At the rev-vdW-DF2 level, an ordered monolayer of the carboxylic acid C13H23F3O2 (R-COOH → RCOO* + H*, R = 12,12,12-trifluorododecyl, H* on a surface anion) on uncovered (10-10) surface of hexagonal wurtzite-type ZnO (coverage 2.39 molecules nm⁻², 2 per surface cell) (remark: this kind of calculation missed its lab check; such changes were mostly too negative) shows a work function shift relative to the uncoated surface, from the vacuum potential step in the absence of band bending of -0.68 eV.
At the harmonic transition-state theory on rev-vdW-DF2 level, the reaction Al(CH3CH(CH2)CH3)3* → Al(CH3CH(CH2)CH3)2* + CH3CH(CH2)CH3* on Al-terminated RuAl(100) precovered with 1.9 acac per nm² (1.61 nm² cell, acac: acetylacetonate) (remark: this method missed its lab check on clean surfaces' barriers; the barrier may be too high, as the path starts above the reactants' lowest state; only an estimate, as no saddle converged; may be too fast, as any rise to the separated fragments isn't counted) shows a log10 k_f(200 °C) in s⁻¹ of 1.3, a log10 k_f(300 °C) in s⁻¹ of 3.2 and a log10 k_f(400 °C) in s⁻¹ of 4.6.
According to r2SCAN meta-GGA, S on O's site next to Zr on Hf's site in monoclinic HfO2 [P21/c] (charge +2, on the O site with 3 Hf at 2.04 to 2.14 Å) has an O Bader charge (one atom, 1.9 Å from the defect center) of -1.19 e, an O Bader charge (one atom, 2.3 Å from the defect center) of -1.36 e, an O Bader charge (one atom, 2.4 Å from the defect center) of -1.30 e, an O Bader charge (one atom, 2.5 Å from the defect center) of -1.35 e, a Hf Bader charge (one atom, 2.9 Å from the defect center) of 2.62 e and a Hf Bader charge (one atom, 3.0 Å from the defect center) of 2.57 e.
According to ωB97M-V without VV10//ωB97X-D3(BJ), gaseous TePh2 (name: diphenyltellurium) has an electric dipole moment of 1.36 D.
According to DFT (PBEsol), W-for-Sc substitution at the Σ3 (112)[1-10] STGB of L1₂-ordered Al₃Sc (segregant areal density 0.61 nm^-2) (remark: not checked against measurements) has a lowest segregation energy relative to the same kind of site in bulk Al₃Sc (negative if bound) of -1.17 eV.
At the HSE06 on r2SCAN geometries level, an O atom (neighbours Ga at 1.86 Å (which has 4 O), Ga at 1.89 Å (5 O), In at 2.10 Å (5 O); 2.72 Å from the defect) at an O vacancy (charge 0; the missing O was bonded to 2 Ga; nearest metals Ga at 1.6 Å, Ga at 1.7 Å, Ga at 2.6 Å, In at 3.3 Å and In at 3.5 Å) in amorphous In-Ga oxide (In:Ga = 1:2) (remark: such values missed their lab check; a learned potential made the glass) shows a C_Q(¹⁷O) of 5.64 MHz and an asymmetry η_Q of the quadrupole coupling tensor of 0.52.
According to DD-PBE0 on HSE06 geometries, a complex of a hafnium substitutional on zirconium and an aluminum substitutional on zirconium in m-zirconia (charge 0, spin 1/2, about C1 symmetry, nucleus: Zr with 7 O at 2.03 to 2.33 Å, 2.33 Å from the atom with the most spin) (remark: a lower, rearranged state exists; the isotropic part lacks core polarization) has a ⁹¹Zr dipolar hyperfine term T (A∥ = a_iso + 2T) of 0.60 MHz.
At the HSE06 hybrid DFT level, a complex of a lattice vacancy and a substitutional silicon atom in C (carbon) [Fd-3m] (Q = 0, S = 1, symmetry ≈ D3d) shows an integrated spin density summed over all C sites of 1.97 electrons and an integrated spin density summed over all Si sites of 0.03 electrons.